Q: What does r2SCAN on HSE06 geometries give for a C-for-Al substitution complexed with a Mg-for-Al substitution in sapphire (aluminum oxide) (charge -1, spin 1/2, about C1 symmetry)?
A: The summed spin population Σρ(Al) is 0.04 electrons, the summed spin population Σρ(C) is 0.72 electrons, the summed spin population Σρ(Mg) is 0.00 electrons and the summed spin population Σρ(O) is 0.23 electrons.